Computed values

We ran r2SCAN on HSE06 geometries on a magnesium atom occupying a boron lattice site adjacent to a hydrogen interstitial in BN (boron nitride) in F4̄3m (charge +1, spin 1/2, about Cs symmetry, nucleus: B with 4 N at 1.52 to 1.57 Å, 1.52 Å from the atom with the most spin) (remark: probably depends on the cell's size) and found that its quadrupole coupling eQVzz/h of ¹¹B is 0.27 MHz and its net spin on the atom (in its Voronoi cell) is -0.003 electrons.